4-formula-unit perovskite SrTiO<sub>3</sub> cell containing 2 N in place of O and 1 vacant O site, lowest-energy configuration found, zero stress, space group P1, pseudocubic axes with a ≤ b ≤ c; r2SCAN+rVV10 (remark: not checked against measurements; from finite fields, so perhaps 2-3% low); optical permittivity along a: 5.34; optical permittivity along b: 5.65; optical permittivity along c: 5.55
Zn located at the Σ5 (001) twist grain boundary of bcc Mo, areal solute density 1/0.99 nm⁻²; r²SCAN (remark: not checked against measurements); free-surface segregation energy from a substitutional site in bulk Mo (negative if bound) (solute left where the cleavage finds it): -1.58 eV
Ru (space group P6<sub>3</sub>/mmc), free-standing [2-1-10] nanowire (d = 0.44 nm), 3 atoms per unit cell, T = 300 K, transport along the wire axis; PBEsol on rescaled r2SCAN geometries (remark: not checked against measurements); ballistic conductance (Fermi level shifted by -0.2 eV): 3.90 G₀; ballistic conductance (Fermi level shifted by -0.1 eV): 2.93 G₀; ballistic conductance (Fermi level shifted by +0.1 eV): 3.70 G₀; ballistic conductance (Fermi level shifted by +0.2 eV): 5.03 G₀
polar orthorhombic ZrO<sub>2</sub> (space group 29) with a cation-site Ge fraction of 6.25%, coherently strained (111) film, 0% biaxial, disorder represented by one Zr<sub>30</sub>Ge<sub>2</sub>O<sub>64</sub> quasirandom cell, single ferroelectric domain, 1-axis long, 3-axis parallel to the fluorite-referenced polarization; DFT-LDA (remark: not checked against measurements); elastic constant C11: 351 GPa; elastic constant C22: 378 GPa; elastic constant C33: 378 GPa; elastic constant C23: 135 GPa; elastic constant C13: 118 GPa; elastic constant C12: 143 GPa